Computed values

We ran rev-vdW-DF2 on Cu(111) with adsorbed CCCHCHO (remark: this method missed its lab check) and found that its E_form (ref. CH4(g), H2O(g), H2(g)) is 6.57 eV.

We ran optB88-vdW//rev-vdW-DF2 on adsorbed cyclo[CH(SiI)CHCHCHCH] on the Ru/Si-terminated CsCl-type RuSi(110) surface (remark: the same calculation in rev-vdW-DF2 missed its lab check) and found that its ΔE_form (ref. HI(g), SiH4(g), CH4(g), H2(g)) is 3.23 eV.

We ran HSE06 (relaxed in HSE06) on the fluorine-on-oxygen substitutional defect in amorphous indium-gallium-zinc oxide (In:Ga:Zn molar ratio of 3:1:1) (n-type limit (EF at the CBM), ½F2 and ½O2 reservoirs, O site with pre-defect bonds to In of 2.12, 2.24, 2.34 and 2.37 Å) (remark: a learned potential made the glass; not checked against measurements; one site in one model; a lower form of another sort isn't counted) and found that its E^f (q = +1) is -1.32 eV.

We ran hybrid DFT (HSE06) on the nitrogen-on-oxygen substitutional defect in amorphous indium-gallium-zinc oxide (In:Ga:Zn molar ratio of 1:4:1) (averaged across sites, EF at the CBM, relative to half the N2 and half the O2 energies) (remark: a learned potential made the glass; not checked against measurements, and a related check on crystals missed; a single hole may be bound too weakly) and found that its E^f (q = 0) is 4.64 eV.

We ran rev-vdW-DF2 on Ru(0001) with adsorbed CCHCHC (remark: this method missed its lab check) and found that its ΔE_form (ref. CH4(g) and H2(g)) is 3.38 eV.

When an O vacancy near the interface of amorphous SiO2 on monolayer MoS2 (1.8 Å into the amorphous SiO2 from interface 1, at a site bonded to 2 Si, Fermi level at the VBM of monolayer MoS2, against O2 molecules) is calculated with HSE06+D3(BJ) (remark: one site in one model; not checked against measurements), the defect formation energy E_f for q = 0 is 5.73 eV.

We ran RPBE on a vacant surface lattice site on (311)-oriented fcc Al (surface reconstruction not considered) (remark: not checked against measurements) and found that its E_form vs. bulk is 0.18 eV.

We ran DFT (r2SCAN) on vacant O site near the boundary between non-crystalline HfO2 and non-crystalline In2O3 (z = 4.2 Å into a-HfO2 (z = 0 at interface 2), bonding neighbors: 3 Hf, EF = 0 at the a-In2O3 VBM, O2 molecules as chemical potential reference) (remark: one site in one model; a lower structure may be missing; not checked against measurements) and found that its defect formation energy E_f for q = +2 is 1.29 eV.